Computed values

ScGa2AlN4 in P2/m, on the lattice of ScIn2AlN4 / TPSSh / computed smallest direct gap 1.668 eV
YInO3 in P63/mmc, on the lattice of LaInO3 / B1WC / computed smallest direct gap 3.326 eV